rev-vdW-DF2//r²SCAN+rVV10 predicts that H$_2$S on trimethylsilylated α-cristobalite SiO$_2$(101) (2.4 OSiMe3 and 2.4 OH per nm²) (coverage 0.61 × 10¹⁴ cm⁻², molecular state) (remark: not checked against measurements; one of several forms of this termination) has an adsorption energy (negative if bound) of -0.45 eV.